Computed values

We ran DFT (PBEsol) on a 5-atom Sb cluster on α-cristobalite SiO2(101) with 2.4 OSiMe3 and 2.4 OH per nm² (lowest form found, unreacted with the surface) (remark: the same calculation in r2SCAN+rVV10 missed its lab check; an atom lies within the surface; may include a change of the surface itself; includes the cost of raising sunken adatoms to the surface) and found that its energy cost of splitting off one atom as an isolated adatom is 1.81 eV.
We ran DFT (PBEsol) on Nb_5 on TiN(111):O, with O in all sites of the next N layer (lowest total energy among the structures sampled, no cluster-surface reaction) (remark: the same calculation in r2SCAN+rVV10 missed its lab check; a larger cell may hold a lower, longer shape; rests on an intact structure that is metastable against reacting with the surface; an idealized termination) and found that its energy cost of splitting off one atom as an isolated adatom is -0.63 eV.
When an adsorbed palladium cluster of 5 atoms on single-layer MoTe2 (lowest total energy among the structures sampled, no cluster-surface reaction) is calculated with rev-vdW-DF2 (remark: the same calculation in r2SCAN+rVV10 missed its lab check; rests on an intact structure that is metastable against reacting with the surface), the energy cost of splitting off one atom as an isolated adatom is 0.37 eV and the dissociation energy into adsorbed 3-atom and 2-atom clusters is 0.83 eV.
We ran r²SCAN+rVV10 on a 4-atom Zn cluster on Si(111), with one CH3 on each top Si atom (lowest form found, unreacted with the surface) (remark: this method missed its lab check; may include a change of the surface itself) and found that its energy cost of splitting off one atom as an isolated adatom is 0.78 eV.
We ran RPBE on Sb_5 cluster on the clean ZrN(100) surface (lowest total energy among the structures sampled, no cluster-surface reaction) (remark: the same calculation in r2SCAN+rVV10 missed its lab check; the program warned about an electronic state; the flat form isn't level) and found that its energy cost of splitting off one atom as an isolated adatom is -0.30 eV.
We ran rev-vdW-DF2 on Re cluster with 6 atoms on a free-standing MoS2 single layer containing V_S at one in 16 top S sites (lowest total energy among the structures sampled, no cluster-surface reaction) (remark: the same calculation in r2SCAN+rVV10 missed its lab check; each separated part has a vacancy of its own; rests on an intact structure that is metastable against reacting with the surface) and found that its energy cost of splitting off one atom as an isolated adatom is 2.01 eV, its dissociation energy into adsorbed 4-atom and 2-atom clusters is 2.18 eV and its dissociation energy into adsorbed 3-atom and 3-atom clusters is 4.19 eV.
When a 4-atom Zn cluster on bare GaAs(110) (lowest form found, unreacted with the surface) is calculated with DFT (PBEsol) (remark: the same calculation in r2SCAN+rVV10 missed its lab check; may include a change of the surface itself; the flat form isn't level), the energy cost of splitting off one atom as an isolated adatom is -0.15 eV.
We ran rev-vdW-DF2 on Ru_3 cluster on the clean m-WO3(001) surface (lowest total energy among the structures sampled, no cluster-surface reaction) (remark: the same calculation in r2SCAN+rVV10 missed its lab check; an atom lies within the surface; may include a change of the surface itself) and found that its energy cost of splitting off one atom as an isolated adatom is 0.75 eV.
We ran r²SCAN+rVV10 on a 3-atom nickel cluster adsorbed on θ-TaN(0001) whose next N sites are all filled by NH (lowest total energy among the structures sampled, no cluster-surface reaction) (remark: this method missed its lab check; a much lower form counts as reacted only by a slightly stretched bond; rests on an intact structure that is metastable against reacting with the surface; the program warned about an electronic state; the slab's magnetism may be an artefact; an idealized termination) and found that its energy cost of splitting off one atom as an isolated adatom is 2.00 eV.
We ran rev-vdW-DF2 on the In cluster of 4 atoms on β-Si3N4(10-10) carrying 4.5 NH2/nm² and 4.5 NH/nm² (lowest total energy among the structures sampled, no cluster-surface reaction) (remark: the same calculation in r2SCAN+rVV10 missed its lab check; may include a change of the surface itself) and found that its energy cost of splitting off one atom as an isolated adatom is 1.55 eV.